monoclinic HfO2, Nb_Hf–Va_O, 4-coordinate O site, mean O–Hf bond length 2.20 Å, spin-only moments 1 μB (charge 0) and 2 μB (charge -1); HISS (remark: such values missed their lab check); vertical emission energy if radiative (electron capture at charge 0) 0.57 eV; vertical photoionization energy (electron release from charge -1) 2.26 eV
a-In–Ga–Zn–O with cation ratio In:Ga:Zn = 1:1:2, O atom (neighbours Ga at 1.80 Å (which has 4 O), Zn at 1.87 Å (4 O), In at 2.14 Å (6 O)), pristine structure from quench run 4, 1 eV line broadening, absolute energy scale set by the measured peak of ZnO; r²SCAN with half a core hole (remark: such values missed their lab check; a learned potential made the glass); onset of the O K-edge absorption (where the cross-section reaches 0.25 Mb) 532.35 eV; centroid of the O K-edge absorption (over 528 to 548 eV) 538.93 eV; peak energy of the O K-edge absorption (1st of 3 peaks) 535.2 eV; peak energy of the O K-edge absorption (2nd of 3 peaks) 539.5 eV; peak energy of the O K-edge absorption (3rd of 3 peaks) 543.0 eV
Mn-doped Σ5 (210)[001] symmetric tilt grain boundary of bcc Mo, solute swapped for a Mo atom 0.3 Å from the plane of the boundary, one per 0.89 nm² of boundary area; DFT (r2SCAN) (remark: this method missed its lab check); segregation energy from a substitutional site in bulk Mo (negative if bound) -0.41 eV
first transition state in the aqueous oxidation of the Si-Si bond of SiHF2-SiH3 (a cluster model of silicon) by peracetic acid, 3 further explicit waters, etchant at 1 mol/L, multistep oxidation; at this point: Si-O forms and H transfer; B3LYP-D4/C-PCM; Si-Si distance (bond to the leaving group) 2.348 Å; magnitude of the imaginary frequency 367 cm-1; Si-O distance (forming bond) 2.068 Å; angle between the forming bond and the bond to the leaving group 90 degrees
AlN(10-10), with one NH2 on each top Al and one H on each top N, C atom (in C2H5Al; bonded to 3 H and C) of the adsorbed product of the step N-H* + N-AlEt2* → (N)2AlEt* + C2H6 (earlier: AlEt3 monomer binds at N-H and loses Et as C2H6), coverage 1.08 per nm²; r²SCAN on r²SCAN+rVV10 geometries (remark: the product may have lower forms); Bader charge of C (ground state) 0.04 e; Bader charge of C (with the core hole, counting its charge) -1.08 e; adsorbate's gain of Bader electrons with the core hole (which overstates the charge transfer) 0.11
gas-phase reaction [La(OtBu)3]2 → 2 La(OtBu)3; a collision-limit estimate on ωB97M(2)//PBE0-D3(BJ) (remark: not checked against measurements); log10 of an upper bound on the high-pressure rate constant in s⁻¹ (200 °C) -7.4; log10 of an upper bound on the high-pressure rate constant in s⁻¹ (300 °C) -2.6; log10 of an upper bound on the high-pressure rate constant in s⁻¹ (400 °C) 0.8
Mo/o-Hf0.5Zr0.5O2/Mo stack in short circuit ((001)-oriented Pca2_1 film, (110)-oriented metal), 8 cation planes thick, ordered alloy, bcc Mo strained to fit the film, abrupt single-domain model, polarization counted from cubic fluorite, with W in place of all the outermost cations and 1 O added for each outermost cation at its top interface, polarized toward the top interface, planes counted from the interface that the polarization points away from; r²SCAN+rVV10 (remark: not checked against measurements); mean cation Bader charge in cation plane 7 2.66 e; mean cation Bader charge in cation plane 8 2.15 e
SiO2 on InGaZnO4 (both amorphous), Si atom (bonded to 3 O at 1.55 to 1.56 Å; 5.0 Å from the defect's centre; 1.7 Å into the amorphous SiO2 from the interface) at an O vacancy with added H (charge +3; 1.2 Å into the amorphous InGaZnO4 from the interface) in a stack; HSE06 ΔSCF (remark: atoms' shifts narrowly missed their lab check; one small model of the interface; includes a wider rearrangement of the stack; atoms move off their sites; the passivant doesn't stay bonded at the defect; the frozen core made Si's shifts 12% too large in test molecules); core-level Si 2p binding-energy shift (relative to the mean line inside the amorphous SiO2 without the defect) 1.77 eV
TiBr2⁺ formation from gas-phase TiBr3 (e⁻ + TiBr3 → TiBr2⁺ + Br + 2e⁻); PBE0-D3(BJ)//ωB97X-D3(BJ) (remark: not checked against measurements); thermochemical threshold energy at 0 K 11.73 eV
gas-phase reaction TaF5 + NH3 → TaF4(NH2) + HF; PBE0-D3(BJ) (remark: not checked against measurements; the saddle lies below the separated products; the barrier from the reactants' complex may be much higher); activation enthalpy at 298 K (one step, from separated reactants) 39.9 kJ/mol; activation entropy at 298 K and 1 bar (one step, from separated reactants) -140 J/(mol K)
gas-phase dissociative electron attachment e⁻ + Mo(NtBu)2(NMe2) → Mo(NtBu)2 + NMe2⁻; PBE0-D3(BJ)//ωB97X-D3(BJ) (remark: not checked against measurements; a ground state's spin is unsure); thermochemical threshold energy at 0 K 3.14 eV
gaseous InI2⁺, singlet, cation of: indium diiodide; ωB97X-D3(BJ); harmonic wavenumber (mode 1 of 4 in ascending order) 56 cm-1; harmonic wavenumber (mode 2 of 4 in ascending order) 59 cm-1; harmonic wavenumber (mode 3 of 4 in ascending order) 183 cm-1; harmonic wavenumber (mode 4 of 4 in ascending order) 332 cm-1
gas-phase oxidative addition Rh(C2H4)Cp + CH4 → RhH(C2H4)(CH3)Cp; transition-state theory with Eckart tunneling on ωB97M-V//ωB97X-D3(BJ) (remark: this method missed its lab check on rates; may be far slower at low pressure); log10 of the reaction probability per collision (100 °C, high-pressure limit) -4.6; log10 of the reaction probability per collision (200 °C, high-pressure limit) -4.5; log10 of the reaction probability per collision (300 °C, high-pressure limit) -4.4; log10 of the reaction probability per collision (400 °C, high-pressure limit) -4.3
α-cristobalite SiO2(101) slab with single (Q3) silanols at a coverage of 4.9 nm⁻², C atom (in a molecule with no bond to the surface; bonded to H and 2 C; one of 5 alike) of intact adsorbed benzaldehyde, 0.61 nm⁻² coverage; r²SCAN on r²SCAN+rVV10 geometries; Bader charge of C (ground state) -0.02 e; Bader charge of C (with the core hole, counting its charge) -1.21 e; adsorbate's gain of Bader electrons with the core hole (which overstates the charge transfer) 0.07; range of the initial-state C 1s shifts over the like atoms (highest less lowest) 0.28 eV
otherwise H-passivated (110) surface of Si, band of the scissor of SiH2 bonded to two Si (one mode per cell) at the reacting site before the step Si2H5* → SiH* + SiH4(g) (at two bonded surface atoms (Si-Si2H5 and Si-H)), A_cell = 1.3 nm²; DFT-PBEsol; harmonic wavenumber 856 cm-1
gaseous Rh(NH2)2, name: diamidorhodium; PBE0-D3(BJ)//ωB97X-D3(BJ) (remark: not checked against measurements; a ground state's spin is unsure); adiabatic ionization energy 7.62 eV; adiabatic electron affinity 1.15 eV; anion vertical detachment energy 1.42 eV
ZrCp(NMe2)3 adsorbed on bare MgO(100), 0.71 intact molecules per nm²; RPBE-D3//r²SCAN+rVV10 (remark: not checked against measurements; a bond of the surface opens); adsorption energy (negative if bound) -1.63 eV
RuSi (space group Pm-3m, #221), antisite disorder, chemical long-range order 0.91 on a scale from 0 for random to 1 for ordered; DFT-PBEsol; density 8.55 g/cm³; volume change from the perfect crystal with as many sites (uncertain by 0.5 points or more) 1.3 %
Rh_Ti substitutional defect in amorphous Ti42Si8N50, averaged over the different sites; DFT (r2SCAN) (remark: not checked against measurements; a learned potential made the glass; some hops don't start from their lowest state; some hops differ from the host atom's; other atoms move most in some hops; sites were chosen for an easy hop of the host's atom); activation energy of the vacancy hop relative to Ti's own (barrier difference less binding) 0.19 eV
antipolar orthorhombic (Pbca) HfO2 with Zr on 50% of the cation sites, with the dopants filling adjacent cation planes in turn, normal to the polar phase's a axis, fully relaxed Hf16Zr16O64 supercell; DFT (r2SCAN); shortest edge of the pseudocubic cell 5.025 Å; middle edge of the pseudocubic cell 5.080 Å; longest edge of the pseudocubic cell 5.250 Å
dissociation of adsorbed PH3 into PH2* and H* on Al-terminated RuAl(100); harmonic transition-state theory on optB88-vdW//rev-vdW-DF2 (remark: the same calculation in rev-vdW-DF2 missed its lab check on barriers; further bonds break past the saddle); log10 of the forward rate constant in s⁻¹ (200 °C) 7.9; log10 of the forward rate constant in s⁻¹ (300 °C) 8.9; log10 of the forward rate constant in s⁻¹ (400 °C) 9.6; log10 of the backward rate constant in s⁻¹ (300 °C, per site at unit coverages) 2.3; log10 of the reaction probability per collision from the gas (300 °C) -2.4
gas-phase dissociative ionization e⁻ + Rh(thd)(CO) → Rh(CO) + thd⁺ (rearranged) + 2 e⁻, thd: 2,2,6,6-tetramethyl-3,5-heptanedionato; ωB97M-V//ωB97X-D3(BJ) (remark: not checked against measurements); thermochemical threshold energy at 0 K 9.46 eV
free pair of neutral boron and carbon atoms, lowest-energy state found, classical scattering from the repulsive branch, as a function of c.m. collision energy; scalar-relativistic r²SCAN (remark: not checked against measurements); momentum-transfer cross section (at 100 eV) 1.05 Å²; momentum-transfer cross section (at 300 eV) 0.449 Å²; momentum-transfer cross section (at 1000 eV) 0.155 Å²; momentum-transfer cross section (at 3000 eV) 0.0468 Å²
the gas-phase dissociation InCl(OiPr)⁻ → InCl + OiPr⁻; ωB97M-V//ωB97X-D3(BJ) (remark: not checked against measurements); dissociation energy at 0 K 2.38 eV
CHCHCCHCHC(a) → CHCCHCHC(a) + CH(a) on the nickel (111) surface; r²SCAN+rVV10//rev-vdW-DF2 (remark: the same calculation in rev-vdW-DF2 missed its lab check; the barrier may be too low, as DFT didn't follow the whole path); activation barrier from the adsorbed reactant 0.95 eV
Al-terminated CsCl-type NiAl(100) with one surface Al vacancy per cell, periodic surface cell of 131 Å²; PBEsol + Boltzmann transport (remark: the same calculation in r2SCAN missed its lab check on pure metals); diffuseness 1 - p of electron scattering (share of drift momentum lost, 0 if specular) 0.272; added resistivity times thickness per surface of a thick film 3.12 μΩ cm nm; diffuse-scattering cross-section per defect 32.7 Å²; rise in resistivity times thickness over the clean surface's, scaled to one defect per nm² 3.75 μΩ cm nm
gas-phase reaction [Ag(iPr-fmd)]2 → 2 Ag(iPr-fmd), iPr-fmd: N,N'-diisopropylformamidinato; a collision-limit estimate on r²SCAN-D4//PBE0-D3(BJ) (remark: not checked against measurements); log10 of an upper bound on the high-pressure rate constant in s⁻¹ (200 °C) -20.9; log10 of an upper bound on the high-pressure rate constant in s⁻¹ (300 °C) -13.6; log10 of an upper bound on the high-pressure rate constant in s⁻¹ (400 °C) -8.5
elementary step CH2C(CH)CH2* → CH2C(C)CH2* + H* on β-Mo2N(001) (Mo/N termination); optB88-vdW//rev-vdW-DF2 (remark: the same calculation in rev-vdW-DF2 missed its lab check; the program warned about an electronic state); activation barrier from the adsorbed reactant 0.25 eV
ZnTe (space group F-43m), S on Te's site, in the growth that favours it most, with chemical potentials relative to the elements of -0.88 eV for S and 0 eV for Te; r²SCAN+rVV10 with HSE06 band edges (remark: not checked against measurements); formation energy with Fermi level at valence band top (charge 0) 0.39 eV; formation energy with Fermi level in mid gap 0.39 eV
the reaction Rh(cod)(Cp)* → Rh(cod)* + (Cp)* on Rh(211), cod: 1,5-cyclooctadiene; rev-vdW-DF2 (remark: this method puts whole depositions too far uphill); reaction energy (each species adsorbed separately) -1.62 eV
the aqueous reaction HF + Ge(OH)(GeH3)(SiH3)2 → GeF(OH)(GeH3)(SiH3) + SiH4, undissociated molecules at 1 mol/L in pure water, no explicit solvent; ωB97M-V/SMD//B3LYP-D4 (remark: checked against only a few measurements; the continuum hydrates HF too weakly); Gibbs energy of reaction at 25 °C -60.8 kJ/mol; electronic energy of reaction -52.3 kJ/mol
clean Si-Co-Si trilayer-terminated CoSi2(111), C atom (bonded to 2 F, and to Si and Co of the surface) of intact adsorbed CF2, 0.91 nm⁻² coverage; PBEsol ΔSCF on r²SCAN+rVV10 geometries (remark: not checked against measurements; at best metastable, as a reacted form is lower); core-level C 1s binding-energy shift (relative to C bonded to 2 F in gaseous CF2, after adding the adsorbate-free surface's work function) -6.16 eV